1. bare (111)-oriented copper surface, ordered monolayer of the carboxylic acid C3H6O2 (R-COOH → RCOO* + ½ H2, R = ethyl), 5.21 molecules/nm², 2 per cell: optB88-vdW on rev-vdW-DF2 geometries (remark: not checked against measurements; noisy by about 0.05 eV) work function Φ of the uncoated substrate 5.08 eV